Simulation summary

Q: What does GW (G0W0 from PBE) give for wurtzite beryllium telluride?
A: The calculated band gap is 3.1 eV.
In experiments on BeTe (F-43m), the band gap is 2.8 eV.

Q: What does PET-OMat-S (machine-learned potential) give for Al2GaN4Sc in P3m1, no. 156?
A: The elastic tensor component C44 is 57.71 GPa.

Task: estimate the PET-OMat-S (machine-learned potential) result for NiSi4Ti2V in Pm, no. 6.
Answer: lowest Γ-point phonon frequency excluding acoustic modes (imaginary reported as negative) 122.0 cm⁻¹

Task: estimate the WC result for boron subphosphide in R-3m, no. 166 (under 3 GPa pressure).
Answer: calculated band gap 2.4 eV
In experiments on B6P (boron carbide type, R-3m) at ambient pressure, the band gap is 3.3 eV (300 K, indirect, E perpendicular to c, optical absorption).

Q: What does r²SCAN+D3(BJ) give for AsGa2P in Ima2, no. 46 (remark: doubtful: it includes the strain energy of another functional's geometry)?
A: The energy per atom referenced to the P-4m2 atomic arrangement is 0.755 meV per atom.

Task: estimate the PET-OMAD-S (machine-learned potential) result for Hg4SSe2Te in Cm, no. 8.
Answer: enthalpy of formation -0.2 eV per atom

Q: What does r²SCAN+D3(BJ)-ATM give for Hf2O16Si4SnZr in Immm, no. 71?
A: The cell volume per atom is 10 Å3/atom.

Q: What does MACE-MPA-0 (machine-learned potential) give for Ag2Ni in Immm, no. 71?
A: The enthalpy of formation is 0.2 eV per atom.

Q: What does DFT (r2SCAN) give for Al5AsN4 in I-4, no. 82?
A: The elastic tensor component C33 is 259.3 GPa, the elastic tensor component C44 is 144.8 GPa, the Poisson's ratio (Voigt–Reuss–Hill average) is 0.255, the HV (empirical estimate) is 14.76 GPa, the aggregate compressional wave velocity VP is 9.078 km s⁻¹ and the transverse sound velocity vt of the polycrystalline aggregate is 5.207 km s⁻¹.

Task: estimate the vdW-DF result for HfO4Sn in Cmmm, no. 65.
Answer: cell volume per atom 13 Å3/atom

Q: What does DFT (LDA) give for boron nitride in P-6m2, no. 187 (under biaxial strain of -2.4% in the (0001) plane, other dimensions fixed)?
A: The lowest Γ-point phonon frequency excluding acoustic modes (imaginary reported as negative) is 42.33 cm⁻¹.

Task: estimate the DFT-PBEsol result for GeSiTaTi in Pmm2, no. 25.
Answer: electronic density of states near the Fermi level (within about 0.2 eV) 0.501 states/eV per atom

Q: What does MACE-MPA-0 (machine-learned potential) give for C2Ge5Si5 in P3m1, no. 156?
A: The GH is 33.00 GPa, the VRH Young's modulus is 87.77 GPa, the elastic tensor component C11 is 119.5 GPa, the elastic tensor component C12 is 61.06 GPa, the elastic tensor component C13 is 62.22 GPa and the elastic tensor component C33 is 175.4 GPa.

Task: estimate the DFT (LDA) result for iron oxyfluoride in Pmn2_1, no. 31.
Answer: largest single-site spin moment (m_max) 3.808 Bohr magnetons
Experimentally, FeOF (tetragonal, P42/mnm) has an ordered moment of 4.8 μB (for Fe, neutron diffraction).

Task: estimate the rigid-ion Morse (force field) result for CrFeO3 in R3c, no. 161 (under biaxial strain of -1% in the (0001) plane).
Answer: strain energy 2.488 meV per atom and average in-plane stress (tensile positive) -4.152 GPa

Task: estimate the PBE+D3(BJ) result for indium bismuthide in P4/nmm, no. 129 (uniaxial [001] strain of +1.2%).
Answer: electronic density of states near the Fermi level (within about 0.2 eV) 0.280 states/eV per atom, mean magnitude of the group velocity on the Fermi surface 6.623 10⁵ m/s, strain energy 0.310 meV per atom and axial stress under uniaxial loading (tensile positive) 0.331 GPa

Task: estimate the PET-OMat-S (machine-learned potential) result for AlCScV in P-6m2, no. 187.
Answer: lowest Γ-point phonon frequency excluding acoustic modes (imaginary reported as negative) 82.79 cm⁻¹

Q: What does DFT-PBE give for LaRbS6Sn2 in P4/mmm, no. 123?
A: The electronic density of states near the Fermi level (within about 0.2 eV) is 0.169 states/eV per atom.

Task: estimate the GLLB-SC result for BeCdTe3Zn in P3m1, no. 156.
Answer: average electron effective mass 0.12 m₀

Q: What does DFT-PBEsol give for Ge2SbTa in R3m, no. 160?
A: The enthalpy of formation is 0.2 eV per atom.

Task: estimate the DFT-PBEsol result for InLaN3Sc in Imm2, no. 44.
Answer: crystal density 6.530 g/cc, nearest-neighbor distance averaged over all atoms 2.233 Å, a-axis lattice constant 3.493 Å, b lattice parameter 4.544 Å and mean distance d_avg of the 6 nearest atoms from the La site 2.521 Å

Q: What does DFT (r2SCAN) give for GeSi in P-6m2, no. 187?
A: The lowest Γ-point phonon frequency excluding acoustic modes (imaginary reported as negative) is 77.07 cm⁻¹.

Task: estimate the B3LYP result for Ge3Si in P3m1, no. 156 (uniaxial [1-100] strain of +2.4%) (remark: doubtful: the step to a band edge, which was taken from another method's bands, may not hold here).
Answer: calculated band gap 0.0 eV

Q: What does DFT-PBE give for Nd2Ir2O7 in Fd-3m (+3% biaxial strain in the (001) plane)?
A: The magnetization M is 0.6 Bohr magnetons per atom.